First-principles data

| Formula | Space group | Case | Functional | Remark | Result |
|---|---|---|---|---|---|
| InGaAs2 | - | recoiling In atom, CuAu-ordered zinc blende structure, bonded to 4 As, 144-atom cell at 0 K, kicked along [-0.48 -0.73 1], 14° from pointing at a bonded neighbour, on a line that passes 0.6 Å from the As atom 2.5 Å ahead, one trajectory after a recoil of 10.9 eV | r²SCAN molecular dynamics | - | time of maximum potential energy 151.1 fs; PKA displacement at the potential energy maximum 1.96 angstrom; minimum As–As distance reached in the cell 2.18 angstrom; d<sub>min</sub>(As–Ga) reached in the cell 2.32 angstrom; d<sub>min</sub>(As–In) reached in the cell 1.94 angstrom; minimum Ga–Ga distance reached in the cell 3.53 angstrom |
| adsorbate-free Al(111) | - | band of the antisymmetric deformation of CH3 bonded to N (4 modes per cell) at the reacting site after the step SiMe3* → SiMe2* + Me* (earlier: SiMe3(NMe2) dissociates at its bond to NMe2), simulation cell of 1.1 nm² | r²SCAN+rVV10 | such values missed their lab check in r2SCAN+rVV10; the product may have lower forms | intensity-weighted centroid of the harmonic frequencies 1481 cm⁻¹; harmonic frequency with H replaced by D 1069 cm⁻¹ |
| reaction SiH<sub>4</sub>* → SiH<sub>3</sub>* + H* on Ni-terminated δ-Ni<sub>2</sub>Si(100) (axes b < a < c) precovered with 2.9 CH<sub>2</sub>CHCH<sub>2</sub> per nm² | - | A = 1.05 nm² | rev-vdW-DF2 | this method missed its lab check on clean surfaces' barriers; the layer rearranges into a higher form than its reference, and a lower one may exist; no saddle was found on the path | energy of the highest point on the proposed path relative to the adsorbed reactant 0.04 eV; E<sub>max</sub>(proposed path) − E(separately adsorbed products) 0.17 eV; barrier along the proposed path, relative to the gas-phase reactant -1.23 eV; change in peak energy of the proposed reaction pathway from the clean surface, both referenced to the gas phase 0.37 eV |
| F-43m GaSb containing 5.5×10²⁰ cm⁻³ of Zn_Ga defects (3.12% of Ga sites) | - | periodically arranged neutral impurities, cell dimensions from r2SCAN+rVV10 for the undoped crystal, no spin-orbit interaction | TASK on r²SCAN geometries | not checked against measurements | relative band velocity at E<sub>F</sub> (doped/undoped, with the dopant-array band-folding correction) 0.99; band-unfolding weight on the Fermi surface 97 %; proportion of the band's wavefunction weight on Zn sites at E = E<sub>F</sub> 1.4 %; replaced-atom character of the undoped band at the Fermi surface 0.7 % |
| yttrium substituted on the hafnium site at the 180° domain wall on (010) in ferroelectric Pca2_1 Hf<sub>0.5</sub>Zr<sub>0.5</sub>O<sub>2</sub> | - | tetragonal-preserving, in-register wall, planar cation ordering alternating along c, -2% biaxial strain normal to the polar direction, q=-1, defect at (0, 0, 0) in non-polar parent coordinates, wall area per defect 53 Å², wall migration with each O confined to its cation tetrahedron | r²SCAN on r²SCAN+rVV10 geometries | not checked against measurements; the wall slides freely from some places; uncorrected for its images' field, which can attract the wall | maximum cumulative energy rise as the domain wall passes the defect, easier direction 0.423 eV; overall DW propagation barrier across the defect site (harder direction) 0.532 eV |
| Al-site Si near the a-Al<sub>2</sub>O<sub>3</sub>/a-SiO<sub>2</sub> interface | - | d = 4.9 Å from interface 2 into a-Al<sub>2</sub>O<sub>3</sub>, local coordination 5 × O | HSE06 | one site in one model | total spin moment in charge state -1 0.00 μB; d(Si–O), shortest bond of the Si atom, q = -1 1.768 angstrom; IAO charge of the Si atom, charge state -1 0.97 e |
| bare MgO(100) | - | one impact of a neutral 50 eV Ar atom, incident along the normal, on a line that passes 1.09 Å from O at the top and 1.11 Å from Mg at the top, slab at 0 K | r²SCAN molecular dynamics | the total energy wasn't well conserved; one trajectory, not a mean | peak recoil kinetic energy of any single Mg atom in the slab 12.73 eV; peak recoil kinetic energy of any single O atom in the slab 9.25 eV |
| aqueous oxidation of the Ge-Ge bond of Ge(OGeH3)2(GeH3)-GeH3 (a cluster model of germanium under its native oxide) by peracetic acid | - | multistep oxidation in 1 M etchant with 3 extra explicit solvent waters | ωB97M-V/C-PCM//B3LYP-D4 | this method missed its lab check; probably too high, as this functional overestimates saddles with a long O-O bond | Gibbs energy of the second transition state relative to the separated reactants, 2 Ge-O bonds form, Ge-Ge breaks and O-O breaks, 25 °C 98.8 kJ/mol |
| added oxygen atom in amorphous VN | - | begun with parallel moments, mean over cells, most stable site half filled in equilibrium with ideal triplet O2 gas | RPBE on rescaled PBEsol geometries | not checked against measurements; a most stable site has a host atom moved to another place, and a lower one may have been missed; the glass itself settled at a site, which makes this unsure; the magnetic state may change with the impurity at a site; a learned potential made the glass | lg(p<sub>gas</sub>/bar) at 25 °C -82.1; lg(p<sub>gas</sub>/bar) at 100 °C -63.7; lg(p<sub>gas</sub>/bar) at 400 °C -31.1 |
| a free-standing (011) film of 6 cation layers cut from polar orthorhombic (Pca21) ZrO2 | - | polar axis c, with 1 × (F⁻ added on the positive face and O replaced by F on the negative face) per 38 Å² cell | r²SCAN on r²SCAN+rVV10 geometries | not checked against measurements; the bare film is only metastable | energy change ΔE on adding charges to the faces of the bare film by uptake of HF and loss of H<sub>2</sub>O (per pair, negative when favoured) -4.091 eV |
| amorphous In-Ga-Zn oxide (In:Ga:Zn = 2:1:2) | - | O atom (neighbours Ga at 1.81 Å (which has 4 O), Zn at 2.06 Å (3 O), In at 2.44 Å (6 O), In at 2.44 Å (6 O); 3.13 Å from the defect) at an O vacancy with one H 2.1 Å away (charge -1; as H on metal; the missing O was bonded to 3 In and 1 Zn; the metals nearest to the vacant site are Zn at 1.7 Å, In at 1.7 Å, In at 2.1 Å, In at 2.6 Å and Zn at 3.6 Å) | r2SCAN | not checked against measurements; a learned potential made the glass; it may ionize in a larger cell; metals trap two of the electrons, and in HSE06 such forms are almost never as stable as charge +1; without the cell's charged background, about 0.2 eV higher per unit of positive charge; with the core hole its sign may differ | O 1s binding energy shift in the initial-state approximation, relative to the O mean in the pristine film 0.20 eV; change in the atom's initial-state O 1s binding energy on introducing the defect 0.67 eV |
| Mo_Cu substitution at the CSL Σ5 (310)[001] symmetric tilt boundary in θ CuAl<sub>2</sub> | - | one solute per 0.91 nm² of boundary area | PBEsol | not checked against measurements; a lower, rearranged form isn't counted; may depend strongly on the coverage | Rice-Wang ΔW<sub>sep</sub> per solute, most favorable free-surface site on either side of the fracture (< 0 embrittling) -0.17 eV |
| β-Ga2O3 | C2/m | Fe on Ga's site next to Zn on Ga's site, charge 0, spin 2, on the Ga site with 4 O at a mean 1.84 Å and the Ga site with 6 O at a mean 2.00 Å, about C1 symmetry, nucleus: Fe with 6 O at 1.75 to 2.13 Å, part of the defect and with the most spin | HSE06 | - | net spin within the atom's Voronoi cell 3.603 electrons; atomic s spin population ρ<sub>s</sub> (PAW sphere) 0.013 electrons; PAW-sphere p spin population of the atom 0.020 electrons; d contribution to the site's PAW-sphere spin magnetisation 3.537 electrons |
| ZB gallium(III) arsenide | - | complex formed by a Ga vacancy and As on the Ga site, charge -2, spin 1/2, about Cs symmetry, nucleus: As with 3 Ga at 2.43 to 2.44 Å, 7.84 Å from the atom with the most spin | HSE06 | the isotropic part lacks core polarization; in a test radical the isotropic part was over 25% off the all-electron value | ⁷⁵As isotropic hyperfine coupling constant a<sub>iso</sub> 89.8 MHz; b(⁷⁵As) (anisotropic hf term, A∥ = a + 2b) 4.25 MHz |
| Er-substituted polar orthorhombic HfO<sub>2</sub> with Er on 6.25% of cation sites and 1.56% of the O sites vacant to compensate it | - | -2% biaxially strained (001) film, disorder represented by a single Hf<sub>30</sub>Er<sub>2</sub>O<sub>63</sub> SQS, concerted polarization flip via Pbcm as the oxygens pass between cations from one side of their plane to the other | r²SCAN+rVV10 | - | mean anion travel with respect to the cation sublattice 0.695 angstrom; effective anion charge averaged over the switching path -1.98 e |
| gaseous GeHMe2Cl | - | name: chlorodimethylgermane | binary-encounter-Bethe (BEB) theory on G0W0 levels//ωB97X-D3(BJ) | not checked against measurements | total ionization cross section at an incident electron energy of 100 eV 13.1 Å²; total ionization cross section at an incident electron energy of 200 eV 9.97 Å²; total ionization cross section at an incident electron energy of 500 eV 5.67 Å²; total ionization cross section at an incident electron energy of 1000 eV 3.39 Å² |
| α-cristobalite SiO<sub>2</sub>(101) surface with 4.9 single silanol groups per nm² | - | band of the Si-O stretch of OH bonded to Si (mixed with the bend of OH bonded to Si; motion of the slab's own bonds; the higher in wavenumber of 2 such; one mode per cell) at the reacting site before the step Zr-O-H* + Hf(NMe2)4 → Zr-O-Hf(NMe2)3* + HNMe2 (earlier: ZrCl4 binds at O-H and loses Cl as HCl, then H2O replaces the grafted group's Cl with OH, releasing HCl (three times)), simulation cell of 1.6 nm² | PBEsol | - | ⟨d⟩ of the stretching bonds 1.621 angstrom |
| a free-standing (011) film of 5 cation layers cut from polar orthorhombic (Pmn21) HfO2 | - | indexed on a 3.4 × 5.1 × 3.8 Å cell, with 1 HF taken up on each face per 43 Å² cell, faces named by its polarization as cut | r²SCAN+rVV10 | not checked against measurements; the film left that phase as it relaxed, and what it became depends on the search | bulk-referenced out-of-plane strain between cation planes 1 and 2 (labeled from the face with positive bound polarization charge) 3.2 %; bulk-referenced out-of-plane strain between cation planes 2 and 3 (labeled from the face with positive bound polarization charge) 3.5 %; bulk-referenced out-of-plane strain between cation planes 3 and 4 (labeled from the face with positive bound polarization charge) 3.7 %; bulk-referenced out-of-plane strain between cation planes 4 and 5 (labeled from the face with positive bound polarization charge) 3.5 % |
| CH<sub>3</sub>N(CH)CH<sub>2</sub> adsorbate on the Al/Ru-terminated RuAl(110) facet | - | - | rev-vdW-DF2 | - | net atoms-in-molecules (AIM) charge of the adsorbate -0.24 e; work function shift on adsorption at 1 adsorbate per 1.01 nm² -0.99 eV; largest harmonic frequency of the adsorbed species 3039 cm⁻¹ |
| Ge monolayer on Si(001)-(2×1), bare except at the reaction site | - | reaction GeCl3* → GeCl2* + Cl* (decomposition of an adsorbed fragment; the group's Cl moves to a surface Ge atom that is two bonds from its site, and its Ge atom bonds to a surface Ge atom that is two bonds from its site) at the two atoms of one dimer (Ge-GeCl3 and Ge-Cl), surface supercell of 2.36 nm² | transition-state theory on rev-vdW-DF2//r²SCAN+rVV10 | r2SCAN+rVV10 missed its lab check on barriers; a state with two lone dangling bonds may have a lower, spin-polarized form; may be too high, as neighbouring dimers tilt alike at a saddle | log k (base 10, s⁻¹), 400 °C 9.1; log k (base 10, s⁻¹), 600 °C 10.0; log k (base 10, s⁻¹), 800 °C 10.5; log k (base 10, s⁻¹), 1000 °C 10.9 |
| α-AlF<sub>3</sub>(01-12) carrying one AlF<sub>3</sub> adspecies | - | added Al atom (originally bonded to 5 F) carrying 1 dmae (the surface has 1 F fewer; dmae = 2-dimethylaminoethoxide), cell area 1.92 nm² | r²SCAN+rVV10 | - | Bader charge of the Al atom 2.61 e; total Bader charge of the ligands -0.74 e; outward relaxation of the Al atom -0.41 angstrom; smallest bond length linking the aluminum atom to the surface 1.80 angstrom; number of remaining Al–surface bonds 4 |
| reconstructed clean β-Si<sub>3</sub>N<sub>4</sub>(0001) surface after replacement of 4.0 N atoms per nm² with 3 Br each | - | cell area 1.50 nm² | r²SCAN+rVV10 | a rebuilt layer, which a real surface needn't reach | mean Bader charge per added bromine atom bonded to 1 Si -0.70 e; average Br-Si distance for added Br with 1 bonded Si neighbors 2.197 angstrom |
| elementary step CH<sub>3</sub>OH* → CH<sub>3</sub>* + OH* over Ir(211) at a (Cp) precoverage of 1.6 per nm² | - | A = 1.82 nm² | RPBE//rev-vdW-DF2 | not checked against measurements | reaction energy E<sub>rxn</sub>, non-interacting separate adsorbates -1.07 eV |
| (Sr, Ti) co-doped layered hexagonal GaN with 4.17% Sr and 4.17% Ti on the cation sites, layers held flat | - | zero stress, one Ga<sub>44</sub>Sr<sub>2</sub>Ti<sub>2</sub>N<sub>48</sub> special quasirandom structure (SQS) | LDA | not checked against measurements | ΔE vs. wurtzite (B4) 430.1 meV per formula unit |
| gas-phase conversion of InCl<sub>3</sub> to In(SiCl<sub>3</sub>)Cl<sub>2</sub> via silylation by Si<sub>2</sub>Cl<sub>6</sub> with release of SiCl<sub>4</sub> | - | - | r²SCAN-D4//ωB97X-D3(BJ) | not checked against measurements | Δ‡H at 298 K (singlet PES, referenced to separated reactants) 131.6 kJ/mol |
| aqueous cleavage of the Si-As bond of SiH2(OH)-AsH2 (a cluster model of arsenic-doped silicon) by HF with H3O⁺ | - | 3 additional explicit water molecules, 1 M preassociated etchant, associative pathway | ωB97M-V/SMD//B3LYP-D4 | this method missed its lab check | activation free energy at 25 °C (largest rise from the reactants or any earlier minimum) 53.1 kJ/mol; log10(k<sub>Eyring</sub>/s⁻¹) per bond at 25 °C with 1 mol/L pre-associated etchant 3.5 |
| Si(111):H (1 H per top Si) + 1.7 HF/nm² | - | recoil ejection of H from the surface, T = 0 K, cell area A = 1.15 nm², outward recoil ⊥ surface, outermost H bound to 1 surface Si | r2SCAN | this method missed its lab check on differences between elements' cohesive energies | ΔE for removal of neutral H to infinity (all atoms frozen) 3.90 eV |
| amorphous oxide with a metal composition of In:Ga:Zn = 1:3:6 | - | H atom (neighbours Ga at 1.70 Å (which has 3 O), Zn at 1.72 Å (3 O); nearest O at 2.73 and 2.73 Å) at an O vacancy holding one H (charge +1; as H on metal; the missing O was bonded to 1 Ga and 2 Zn; nearest metals Zn at 1.8 Å, Ga at 1.8 Å, Ga at 2.8 Å, Zn at 2.9 Å and Zn at 3.4 Å) | LAK on r²SCAN geometries | such values missed their lab check, which had only other elements; a learned potential made the glass | ²H NMR quadrupolar coupling parameter C_Q 0.084 MHz; electric field gradient asymmetry parameter 0.08 |
| a-Ga-Zn-O (cation ratio Ga:Zn = 2:1) | - | O atom (bonded to 2 Ga and 1 Zn; 2.77 Å from the defect) at an O vacancy (charge 0; the missing O was bonded to 2 Ga and 2 Zn; nearest metals Ga at 1.6 Å, Ga at 1.8 Å, Zn at 2.5 Å, Zn at 2.6 Å and Zn at 2.8 Å) | HSE06 on r²SCAN geometries | such values missed their lab check; a learned potential made the glass | C_Q(¹⁷O) -4.04 MHz |
| gas-phase ion-pair formation e⁻ + La(vinyl)3 → La(vinyl)2⁺ + C2H3⁻ + e⁻ | - | - | CCSD(T)//ωB97X-D3(BJ) | not checked against measurements | thermodynamic threshold (T = 0 K) 7.50 eV |
| bismuth (Bi) | R-3m, rhombohedral | (11-20) slab, A7 structure, 15.9 Å slab, with a stepped cut in a cell of 7.85 × 8.69 Å at 108°, for the Bi atom 0.14 Å below the outermost atom | r2SCAN | may depend on the slab's thickness | net Bader charge 0.00 e; minimum Bi-Bi distance 3.038 angstrom |
| amorphous oxide with a metal composition of In:Ga:Zn = 1:1:2 | - | Ga atom (with a share of the trapped electrons; neighbours O at 1.90, 1.92 and 1.93 Å; nearest metal Ga at 2.54 Å; 1.48 Å from the defect) at an O vacancy (charge 0; the missing O was bonded to 2 Ga and 1 Zn; nearest metals Ga at 1.5 Å, Ga at 1.7 Å, Zn at 2.0 Å, Zn at 3.5 Å and Ga at 3.6 Å) | LAK on r²SCAN geometries | such values missed their lab check; a learned potential made the glass | NQCC C_Q for Ga-71 -22.9 MHz; electric field gradient asymmetry parameter 0.37 |